Computed values

DFT-r2SCAN run on As₃Ru in No. 2 finished: theoretical smallest valence-to-conduction band gap at the same k-point = 1.034 eV
DFT-PBEsol run on AlGaSe₄Sr in No. 125 finished: theoretical smallest valence-to-conduction band gap at the same k-point = 1.962 eV
PBEsol+D3(BJ) run on Ag₂I₆Te in No. 162, nanosheet, 2L finished: theoretical smallest valence-to-conduction band gap at the same k-point = 1.435 eV
DFT-HSE06 run on Sc2TiO5 in Cmcm, (001) surface, 5.0 Å film finished: theoretical smallest valence-to-conduction band gap at the same k-point = 4.928 eV
HISS run on K₂NaNbSe₄ in No. 121 finished: theoretical smallest valence-to-conduction band gap at the same k-point = 2.711 eV
DFT-PBEsol run on MgPbSnSe3 in P3m1, (11-20) surface, 8.3 Å film finished: theoretical smallest valence-to-conduction band gap at the same k-point = 1.356 eV
HSEsol run on Rb2In2As2O in C2/m finished: theoretical smallest valence-to-conduction band gap at the same k-point = 1.411 eV
DFT (LDA) run on (100)-oriented CuIn₂PSe₂ surface in No. 119, slab thickness = 10.3 Å (remark: doubtful: the gap is so narrow that the bands may be crossed or inverted) finished: theoretical smallest valence-to-conduction band gap at the same k-point = 0.071 eV